Calculated properties

a-HfO$_2$ (6.7 OH/nm²), C atom (bonded to N and 2 C; one of 2 alike) of intact adsorbed benzotriazole, adsorbed at a surface density of 0.84 × 10¹⁴ per cm²; HSE06 ΔSCF on r2SCAN+rVV10 geometries (remark: not checked against measurements; one small patch, and a learned potential made the glass); core-level C 1s binding-energy shift (relative to C bonded to N and 2 C in gaseous benzotriazole, a mean over 2 such atoms): -0.83 eV